PBEsol predicts that Mg substituting for W in CaWO4 [I41/a] (1 in 8) has a net spin magnetization integrated over the cell of 4 μ_B and a largest single-site spin moment (m_max) of 0.710 μ_B.

HSE06+D3(BJ) gives Ca1 O4 Sb2 [C2/m] a calculated lowest direct band-gap energy E_dir of 4.018 eV and a harmonic mean of the directional hole effective masses of 1.343 m₀.

PET-OMat-S (machine-learned potential) gives HfTiNb2Co2Si4 [Cm] a VRH shear modulus G of 92.54 GPa, a VRH-averaged elastic modulus E of 237.0 GPa, a highest Gamma-point phonon wavenumber of the calculated cell of 460.2 1/cm, an energy of mixing ΔE_mix (reference states: HfNbCoSi₂ and TiNbCoSi₂, both in space group C2/m) of 4.754 meV atom⁻¹, a Voigt-Reuss-Hill Poisson ratio ν_VRH of 0.280 and a polycrystalline longitudinal sound velocity of 6.423 km s⁻¹.

GAM predicts that a 2D slab of ordered Sb₂SSe₀.₅Te₁.₅ [Cm] (layer count 2) (remark: doubtful) has an EA of 5.72 eV.

LDA predicts that sulfur at the phosphorus position (next to 1 B) in Al1 B1 In1 P3 [P3m1] (1 out of 27) (remark: doubtful: it includes the strain energy of another functional's geometry) has a substitutional energy of -0.19 eV.

LDA gives Al5 S6 [C2/m] (remark: doubtful: it includes the strain energy of another functional's geometry) a formation energy from the elements of -0.96 eV/atom.

GAM predicts that neutral antisite yttrium on the zinc sublattice in C1 Fe1 Y2 Zn1 [P4/mmm] (30-atom supercell, elemental reference states) (remark: doubtful: it includes the strain energy of another functional's geometry) has an E_f of 2.22 eV.

HSE06 predicts that As7 Ge4 Si1 Zn4 [P1] (middle pair) has a calculated largest spacing between adjacent energy levels near the Fermi level of 0.930 eV and a calculated HOMO-LUMO gap of 0.000 eV.

PBEsol predicts that the (0001) surface of C40 TaGe2 [P6422] (4.5 Å film) has a work function of 4.40 eV.

LDA gives Al15 Ga12 Si1 Sr4 [Imm2] a mean density of states in a window of roughly ±0.4 eV centred on E_F of 0.295 states/eV per atom.

r²SCAN gives Mn1 Pd1 Pt3 Zn3 [Pmmm] a mean density of states in a window of roughly ±0.4 eV centred on E_F of 0.227 states/eV per atom, a spin polarization P close to the Fermi level of -12.33 %, a VRH shear modulus G of 71.61 GPa, a VRH-averaged elastic modulus E of 189.9 GPa, a largest single-site spin moment (m_max) of 4.171 μ_B and an energy of mixing ΔE_mix (reference states: MnPd₄Zn₃ and MnPt₄Zn₃, both in space group Pmmm) of -12.72 meV atom⁻¹.

HSE06 gives a neutral hydrogen interstitial defect in Al1 As1 In2 N2 [P3m1] (24-atom supercell, elemental reference states) (remark: doubtful: it includes the strain energy of another functional's geometry) an E_f of 0.62 eV.

PBEsol gives Al3 C3 Hf4 Ta2 [C2/c] a mean density of states in a window of roughly ±0.4 eV centred on E_F of 0.325 states/eV per atom.

EAM (force field) predicts that Co1 Ni4 Pd1 [Cmmm] has a mean atomic volume of 11.7 Å³/atom.

rMS-RPBEl predicts that a neutral Ga vacancy (next to 6 Fe, 7 Ga and 1 Zr) in ZrFe5Ga7 [C2] (26-atom cell, from the pure elements) (remark: doubtful: it includes the strain energy of another functional's geometry) has an E_f of 1.96 eV.

HSE06 gives a (010) slab of O4 Si1 Ti1 (approximately 9 Å thick, indexed in the unit cell of the ordered structure) an EA of 4.95 eV.

HSE06 gives a (112̄0) slab of ordered Ga₀.₇₅Al₀.₂₅P₀.₂₅Sb₀.₇₅ (roughly 8 angstroms thick, using the ordered phase's crystallographic axes, outermost antimony atoms replaced by arsenic) a calculated lowest direct band-gap energy E_dir of 1.932 eV.

r2SCAN+SOC gives Zn substituting for Al in Sr3ZrAl2O9 [P-3m1] (1 in 4) a substitutional energy of 6.77 eV.

r²SCAN gives a Ni3 Se4 Te2(110) slab [C2/m] (d_slab = 7.2 Å) an average distance from each atom to its closest neighbor of 2.345 Å, a film thickness (nucleus to nucleus) of 6.478 Å and a separation of the closest pair of atoms of 2.235 Å.

r2SCAN+D3(BJ) predicts that Nb1 Te3 [Cmcm] has a calculated bandgap of 0.00 eV.

PBEsol predicts that a neutral Ca vacancy in CaPd2O4 [I41/a] (28-atom cell) (remark: doubtful: it relaxed to a cell whose proportions differ from the given one's by over 8%) has a mean density of states in a window of roughly ±0.4 eV centred on E_F of 0.793 states/eV per atom.

PBEsol+DMFT predicts that a neutral Co vacancy in FeCoNiAl [F-43m] (32-atom cell) has a maximum PM-phase persistent d-shell moment of 2.538 μ_B and a largest instantaneous d-shell magnetic moment of 2.741 μ_B.

SG4 predicts that In substituting for Sn in TiSn2PtS8 [P-3m1] (1 in 6) (remark: doubtful: it includes the strain energy of another functional's geometry) has a substitutional energy of 0.76 eV.

HSE03 gives an Al4 Co2 Cu1 Ru1(100) slab [I4/mmm] (d_slab = 3.9 Å) (remark: doubtful: it includes the strain energy of another functional's geometry) a surface energy γ of 1.54 J m-2.

MACE-MPA-0 (machine-learned potential) predicts that Br substituting for Se (site 5 of 5) in ZrPt3Se5Te3 [P3m1] (1 in 15) (remark: doubtful: it includes the strain energy of another functional's geometry) has a substitutional energy of -0.26 eV.

r2SCAN+SOC gives mercury at the zinc position in La1 Pt4 Zn1 [Cmmm] (1 out of 6) a mean density of states in a window of roughly ±0.4 eV centred on E_F of 0.432 states/eV per atom.

OFR2 gives an Ir5 Rh4(001) slab [Immm] (d_slab = 22.8 Å) (remark: doubtful: it includes the strain energy of another functional's geometry) a surface energy γ of 3.06 J m-2.

PET-OMAD-S (machine-learned potential) predicts that Ga4 Mo1 Rh5 [P4/mmm] (remark: without LO-TO splitting) has a maximum zone-center phonon frequency (no LO-TO splitting) of 236 1/cm.

PET-OMat-S (machine-learned potential) predicts that Fe1 Mn4 Ni5 [P4/mmm] has a formation energy from the elements of -0.04 eV/atom.

r2SCAN+SOC gives a neutral Zr vacancy in a sheet of Zr2TaS6 (27-atom cell) (remark: doubtful) a work function of 6.73 eV.

HSE06 gives Bi substituting for Ge in Ni5GeSi [P4/mmm] (1 in 4) a mean density of states in a window of roughly ±0.4 eV centred on E_F of 0.199 states/eV per atom.

optB86b-vdW gives lithium at the magnesium position in Mg1 Sn2 Y1 [P4/mmm] (1 out of 8) (remark: doubtful: it includes the strain energy of another functional's geometry) a substitutional energy of -0.26 eV.